Calculated properties

At the HISS level, a (110)-oriented surface of AuSnSb$_{2}$ [I$\bar{4}$2d] (9.0-Å-thick slab) shows an electron affinity of 4.62 eV.

According to rVV10, the neutral In$_\text{Ga}$ defect (site 2 of 5) in In$_{3}$Ga$_{5}$Se$_{6}$S$_{2}$ [Pm] (32-atom cell, μ$_{i}$ = μ$_{i}$(pure element)) has a formation energy of 0.21 eV.

At the MACE-MPA-0+D3(BJ) (machine-learned potential) level, the Te$_\text{S}$ defect in InSbS [C2/m] (1 out of 12) shows a substitution energy of 0.77 eV.

At the MACE-MPA-0 (machine-learned potential) level, the Al$_\text{Be}$ defect in K$_{2}$SrBe$_{2}$F$_{8}$ [R$\bar{3}$m] (1 out of 8) shows a substitution energy of 0.98 eV.

According to PBEsol, a (11$\bar{2}$0)-oriented surface of KRhSe$_{2}$ [R$\bar{3}$m] (7.7-Å-thick slab) has a surface energy of 0.71 J/m².

At the HSE06 level, the (10-10) surface of Cs3AuO [P63/mmc] (13.4 Å film) shows a calculated band gap of 2.44 eV.

At the PBEsol level, the neutral N$_\text{i}$ defect in pyrite-type palladium pernitride (periodic cell with 48 atoms) shows a calculated gap between filled and empty levels of 0.000 eV.

According to PBEsol, a (110)-oriented surface of TaCo$_{2}$In [Fm$\bar{3}$m] (8.6-Å-thick slab) has a work function of 4.59 eV.

According to LDA, YScAl$_{2}$O$_{6}$ [Pmn2$_{1}$] (remark: doubtful: it includes the strain energy of another functional's geometry) has an energy of mixing from ScAlO3 and YAlO3 in the Pnma structure of 14.43 meV/atom.

At the MS-PBEl level, the (001) surface of Ti5C4O [Immm] (22.8 Å film) (remark: doubtful: it includes the strain energy of another functional's geometry) shows a surface energy of 3.49 J/m².

According to PBEsol, the (110) surface of ScHf4Rh5 [P4/mmm] (9.2 Å film) has a work function of 4.08 eV.

When TlS (TlS II, α-NaFeO2 type, R-3m) is measured, the optical gap is 1.0 eV (298 K, high-pressure phase retained at ambient pressure, uncertainty 0.1 eV, optical absorption). According to HSE06, TlSe-type thallium monosulfide has a calculated smallest direct gap of 1.601 eV.

According to HISS, BaPd$_{2}$Zn$_{2}$ [Fmmm] has a volume of 21.5 Å³ per atom.

At the HSE06 level, HfPo [P6$_{3}$/mmc] shows a calculated band gap of 0.00 eV.

According to PET-OMAD-S (machine-learned potential), the neutral Mo$_\text{W}$ defect (next to 6 Nb and 2 W) in Nb$_{3}$W$_{3}$Mo$_{2}$ [R$\bar{3}$m] (32-atom cell, μ$_{i}$ = μ$_{i}$(pure element)) has a formation energy of -0.16 eV.

At the r²SCAN+rVV10+SOC level, the In$_\text{Zn}$ defect (site 2 of 2) in CdHgZn$_{2}$Se$_{4}$ [P1] (1 out of 8) (remark: doubtful: it includes the strain energy of another functional's geometry) shows a substitution energy of 1.01 eV.

According to PBEsol, the (100) surface of PdPb2 [I4/mcm] (10.3 Å film) has a work function of 3.97 eV.

At the PBEsol level, W substituting for Y in YVO4 [I41/amd] (1 in 6) shows a lattice constant a of 6.980 Å, a lattice constant c of 6.266 Å and a change in volume per atom of -3.218 %.

At the HSE06 level, the neutral Ti$_\text{i}$ defect in Ti$_{9}$VSi$_{6}$ [P312] (32-atom cell, μ$_{i}$ = μ$_{i}$(pure element)) (remark: doubtful: it includes the strain energy of another functional's geometry) shows a formation energy of 2.99 eV.

At the HSE06 level, the Ta$_\text{Mo}$ defect in Rb$_{2}$MoOBr$_{5}$ [I4mm] (1 out of 4) shows a calculated widest gap near the Fermi level of 2.437 eV, a calculated gap between filled and empty levels of 2.437 eV, a net spin moment of the cell of 3 μB and a largest spin moment on one atom of 0.481 μB.

At the r2SCAN level, the Sc$_\text{Sn}$ defect in strontium orthostannate (Sr$_{2}$SnO$_{4}$) [Cmce] (25% Sc-doped) shows a net spin moment of the cell of 1 μB and a largest spin moment on one atom of 0.245 μB.

According to r2SCAN, a (11$\bar{2}$0)-oriented surface of HfTiNi$_{2}$Si$_{2}$ [R3m] (7.9-Å-thick slab) has a surface energy of 2.52 J/m².

According to AM05, the neutral C$_\text{i}$ defect in Nb$_{3}$Ru [Pm$\bar{3}$n] (periodic cell with 32 atoms) has a density of states within about 0.4 eV of the Fermi level of 0.760 states/eV per atom.

According to HSE06, a (0001)-oriented surface of NiSn$_{3}$ [P6$_{3}$/m] (7.9-Å-thick slab) has a work function of 4.10 eV.